Computed values

Compound & Functional & Shortest nearest-neighbour distance across the interface [Å] & Interfacial dipole [eV] \\
\hline
Fm-3m ThGe(100) on P213 FeSi(100) & r2SCAN+rVV10 & 2.36 & -0.73 \\